Simulation summary

Q: What does PBE0-D3(BJ) give for gaseous GeH3(vinyl)?
A: The Ge-H distance (centre to ligand) is 1.528 Å, the Ge-C distance (centre to ligand) is 1.931 Å, the intrinsic atomic orbital charge on the central Ge is 0.50 e and the Bader charge on the central Ge is 1.45 e.

Q: What does B3LYP-D4/C-PCM give for the second transition state in the aqueous cleavage of the Ge-H bond of GeF3-H by HF2⁻ (3 further explicit waters, etchant at 1 mol/L, associative path; at this point: Ge-F forms and H transfer)?
A: The Ge-H distance (bond to the leaving group) is 1.520 Å, the magnitude of the imaginary frequency is 76 cm-1, the Ge-F distance (forming bond) is 2.615 Å and the angle between the forming bond and the bond to the leaving group is 72 degrees.

Task: estimate the ωB97X-D3(BJ) result for gaseous GeH⁺ (singlet, cation of: germylidyne radical).
Answer: Ge-H distance 1.580 Å

Task: estimate the B3LYP-D4/C-PCM result for the second transition state in the aqueous cleavage of the Ge-H bond of Ge(GeH3)(OH)2-H (a cluster model of germanium) by OH⁻ (3 further explicit waters, etchant at 1 mol/L, associative path; at this point: Ge-H breaks).
Answer: Ge-H distance (bond to the leaving group) 2.564 Å and magnitude of the imaginary frequency 202 cm-1

Q: What does B3LYP-D4/C-PCM give for the second intermediate in the aqueous cleavage of the Ge-H bond of Ge(SiH3)F2-H (a cluster model of SiGe) by OH⁻ (3 further explicit waters, etchant at 1 mol/L, associative path; at this point: with the bond broken and a new group on the center)?
A: The Ge-H distance (bond to the leaving group) is 3.488 Å, the Ge-O distance (new bond) is 1.765 Å and the angle between the new bond and the bond to the leaving group is 40 degrees.

Q: What does B3LYP-D4/C-PCM give for the first intermediate in the aqueous cleavage of the Ge-H bond of GeF3-H by HF (3 further explicit waters, etchant at 1 mol/L, associative path; at this point: adduct)?
A: The Ge-H distance (bond to the leaving group) is 1.517 Å, the Ge-O distance (new bond) is 2.061 Å and the angle between the new bond and the bond to the leaving group is 88 degrees.

Task: estimate the B3LYP-D4/C-PCM result for solution-phase GeH3-H (in H2O) (before any attack on the bond shown by the dash).
Answer: Ge-H distance (bond to the leaving group) 1.539 Å

Q: What does B3LYP-D4/C-PCM give for the second transition state in the aqueous oxidation of the Ge-H bond of Ge(GeH3)2F-H (a cluster model of germanium) by HO2⁻ (3 further explicit waters, etchant at 1 mol/L, multistep oxidation; at this point: H-O forms, Ge-H breaks, O-O breaks and H transfer)?
A: The Ge-H distance (bond to the leaving group) is 1.698 Å and the magnitude of the imaginary frequency is 820 cm-1.